Simulation summary

## Co2Ga2Y (P4/nmm, #129), (1 0 0) surface plane, 8.1 Å slab
DFT (PBEsol) results
mean density of states in a window of roughly ±0.2 eV centred on EF: 0.888 states/eV per atom
spin polarization P close to the Fermi level: -13.14 %
highest spin magnetic moment among all atomic sites: 0.916 Bohr magnetons

## AgCNO (Cmcm, #63), neutral N vacancy, 32-atom cell, μi = μi(pure element)
rVV10 results
remark: doubtful: the cell isn't fully relaxed
energy of formation: -0.93 eV

## AlC2Ta2Zr3 (P3m1, #156), (11-20) surface plane, 4.7 Å slab
SevenNet-0 (machine-learned potential) results
E_surf: 2.04 J/m^2

## La3Fe2Sn7 (P2/m), Y substituting for La (next to 4 Fe and 10 Sn), 1 in 6
hybrid DFT (HSE06) results
remark: doubtful: it includes the strain energy of another functional's geometry
substitution energy E_sub: 0.79 eV

## InTi3 (Pm-3m, #221), (1 1 1) surface plane, 4.7 Å slab
vdW-DF3-opt2 results
workfunction: 4.42 eV

## Hg3Se4Tl2 (C2/c, #15), neutral antisite Hg on the Tl sublattice, 36-atom cell, μi = μi(pure element)
BEEF-vdW results
remark: doubtful: it includes the strain energy of another functional's geometry
energy of formation: 1.37 eV

## Ba3In2O5Se (P4/mmm), Bi substituting for Se, 1 in 4
B3PW91 results
total spin moment per cell: 1 Bohr magnetons

## YAsTe (P4/nmm), neutral As-on-Te antisite, 48-atom cell
r2SCAN+SOC results
remark: doubtful: the cells may differ in a second way, such as a distortion that only some of them made, so their differences needn't come from the stated change
mean density of states in a window of roughly ±0.4 eV centred on EF: 0.276 states/eV per atom

## GaGeNi2O6 (R3, #146), Al substitutional on Ga, 1 of 4 replaced
hybrid DFT (HSE06) results
remark: doubtful: it includes the strain energy of another functional's geometry
substitution energy E_sub: -3.14 eV

## ordered Si0.5Ge0.5 (P-6m2, #187), As substitutional on Ge (site 1 of 3), 1 of 24 replaced
DFT (PBEsol) results
remark: doubtful: the moment doesn't fit the electron count, so bands are partly filled on this k-mesh
total spin moment per cell: 0.679 Bohr magnetons
highest spin magnetic moment among all atomic sites: 0.020 Bohr magnetons

## HfN3TiZr (P-6m2, #187), C substitutional on N (next to 3 Hf, 2 N and 3 Ti), 1 of 24 replaced
hybrid DFT (HSE06) results
remark: doubtful: it includes the strain energy of another functional's geometry
substitution energy E_sub: 1.68 eV

## Au2F8Sn, 2D form
HSE12s results
ionisation energy: 10.71 eV